Within PBE+D3, K2NiF4-type Sr2SnO4 in I4/mmm is found to have a hole effective mass (harmonic mean over directions) of 1.335 m_0.